Calculated properties

[MS0] LuScH₂Br₄ [P-6m2, no. 187], 1 + 1 superlattice (remark: doubtful: it includes the strain energy of another functional's geometry): E_f = -1.55 eV per atom
[PET-MAD-S 1.6 (machine-learned potential)] TiAg₃ [Pmmn, no. 59]: E_f = 0.09 eV per atom
[DFT-r2SCAN] LuScNAs [P2/m, no. 10], 1 + 1 superlattice: E_f = -1.64 eV per atom
[DFT-r2SCAN] Y₂AgMg [Fm-3m, no. 225]: E_f = -0.18 eV per atom
[DFT-PBEsol] Hf₆GeBi₂ [P-6, no. 174]: E_f = -0.28 eV per atom
[DFT (LDA)] Fe₃Co₄Cu [P4/mmm, no. 123] (remark: doubtful: it includes the strain energy of another functional's geometry): E_f = 0.06 eV per atom
[DFT-PBEsol] MgPb₂SnSe₂S₂ [P2₁/m, no. 11], 2 + 2 superlattice: E_f = -0.69 eV per atom
[AM05] Ir₄CoPtNi₂ [P-4m2, no. 115], 2 + 2 superlattice (remark: doubtful: it includes the strain energy of another functional's geometry): E_f = 0.01 eV per atom
[DFT-PBEsol] MnFeCoGa [Pmm2, no. 25], 2 + 2 superlattice (remark: doubtful): E_f = -0.14 eV per atom
[RPA@r2SCAN] Sc₂RuLi [Fm-3m, no. 225]: E_f = -0.31 eV per atom
[DFT-PBEsol] V₆PdPt [P-4m2, no. 115], 2 + 2 superlattice: E_f = -0.30 eV per atom
[rev-vdW-DF2] MnNiSeS [Pmm2, no. 25], 3 + 3 superlattice: E_f = -0.46 eV per atom